non-crystalline InGaZnO₄, Ga atom (neighbours O at 1.83, 1.85, 1.85 and 1.92 Å; nearest metal Zn at 3.05 Å; 3.78 Å from the defect) at an O vacancy (charge +2; the missing O was bonded to 2 In, 1 Ga and 1 Zn; nearest metals Ga at 2.1 Å, In at 2.4 Å, Zn at 2.6 Å, In at 2.8 Å and Zn at 3.2 Å) by HSE06 ΔSCF on r2SCAN geometries (remark: not checked against measurements; a learned potential made the glass; includes a lasting rearrangement of the glass; without the cell's charged background, about 0.2 eV higher per unit of positive charge) → ΔEB(Ga 2p) with respect to the pristine-film Ga average 0.31 eV